Compound	Space group	Functional	Calculated band gap [eV]
ZnKAs	P-6m2, no. 187	rSCAN	0.72